[r2SCAN] Fe2CoSn3 (Cmmm): site magnetic moment (max.) = 2.69 μ_B, μ_0M_s = 0.71 T, modulus of the electron spin polarization P(E_F) = 29 %, FM stabilisation energy against the most favourable competing order = 8 meV per magnetic atom
[r2SCAN] CeTh3O8 (Pm-3m): bulk modulus B = 197 GPa
[r2SCAN] LaZrN2 (R-3m): crystal density = 7.33 g/cm^3, energy relative to competing phases = -18 meV/atom, cohesive energy = 6.56 eV/atom, DOS(E_F) = 0.27 per eV per atom
[r2SCAN] Ta4Pd (Fmmm): E_form = -0.12 eV/atom
[r2SCAN+rVV10] NaLiBi2Se4 (R-3m): modulus of rigidity = 25 GPa, Young's modulus of elasticity = 62 GPa
[r2SCAN] VRhIr2Pt2(001) slab (C2/m): r2SCAN E_ads(H2O, molecular) = -0.32 eV
[r2SCAN] ThP2O7 (P21): volume = 17.3 A^3/atom
[r2SCAN] Ca2SiS4 (Pnma): modulus of rigidity = 21 GPa, Young's modulus of elasticity = 55 GPa
[r2SCAN] Bi2O5 (C2/c): volume = 13.5 A^3/atom
[HSE06] ZnGa2TiN4 (Pmn2_1): E_form = -0.74 eV/atom
[r2SCAN] Tm6MgSb2 (P-62m) (remark: 4f moments left out; the magnetic order is undecided): magnetic moment = 0.01 μ_B/atom
[r2SCAN] Ti3Re2AuHg (Cmmm): crystal density = 13.33 g/cm^3, energy relative to competing phases = 26 meV/atom, cohesive energy = 5.12 eV/atom, DOS(E_F) = 0.34 per eV per atom
[r2SCAN+rVV10] Ru2Si2O9 (Cm): crystal density = 4.13 g/cm^3, energy relative to competing phases = 82 meV/atom, cohesive energy = 5.65 eV/atom
[HSE06] Mg4Te2SeS (I-42m): computed bandgap = 2.70 eV
[r2SCAN+rVV10] K3BiO(20-1) slab (P2_1/m): surface energy per unit area = 0.27 J m⁻²
[r2SCAN] Pd7PtIn2Al2(101) slab (Pm): surface energy per unit area = 1.47 J m⁻²